Q: What does r²SCAN give for a (110)-oriented surface of cobalt manganese oxide (Co₃MnO₈) in #65?
A: The surface energy is 1.42 J/m^2.

Task: estimate the r²SCAN result for a (130)-oriented Cs₃SI surface in #63.
Answer: surface energy 0.12 J/m^2

Task: estimate the r2SCAN+rVV10 result for a (112̄0)-oriented ordered CrSeI₀.₅Br₀.₅ surface in #156.
Answer: surface energy 0.75 J/m^2

Q: What does r²SCAN give for a (213)-oriented intermetallic MnAl₃ surface in #139?
A: The surface energy is 1.21 J/m^2.

Task: estimate the r²SCAN result for a (011̄2)-oriented LiNbO3-type PbNiO₃ surface.
Answer: surface energy 1.07 J/m^2

Q: What does r2SCAN+rVV10 give for the (331) surface of Mg3CdTe4 in P-43m?
A: The surface energy is 0.54 J/m^2.

Task: estimate the r²SCAN result for a (101)-oriented surface of tungsten manganese cobalt boride (W₃MnCo₄B₄) in #6.
Answer: surface energy 3.27 J/m^2

Task: estimate the r²SCAN result for the (041) surface of TlAgBiF6 in Cmmm.
Answer: surface energy 0.29 J/m^2

Q: What does r²SCAN give for a (111)-oriented intermetallic Mo₃Mn surface in #225?
A: The surface energy is 2.76 J/m^2.

Task: estimate the r²SCAN result for a (021)-oriented surface of tantalum vanadium carbide (TaV₅C₃) in #12.
Answer: surface energy 3.06 J/m^2

Q: What does r²SCAN give for a (001)-oriented surface of chromium manganese silicide (Cr₇MnSi₁₆) in #123?
A: The surface energy is 2.49 J/m^2.

Task: estimate the r2SCAN+U result for a (110)-oriented Mn₄PtAl₂B₄O₁₂ surface in #121.
Answer: surface energy 1.06 J/m^2

Task: estimate the r2SCAN+rVV10 result for a (010)-oriented surface of lead hafnium oxide (Pb₂HfO₄) in #55.
Answer: surface energy 0.55 J/m^2

Q: What does r2SCAN+rVV10 give for a (010)-oriented O-form P₂O₅ surface?
A: The surface energy is 1.04 J/m^2.

Q: What does r²SCAN give for a (101)-oriented Th₂C₂Sb surface in #15?
A: The surface energy is 0.88 J/m^2.

Q: What does r²SCAN give for a (011̄2)-oriented intermetallic Nb₁₅Al₃Sn₂ surface in #148?
A: The surface energy is 2.00 J/m^2.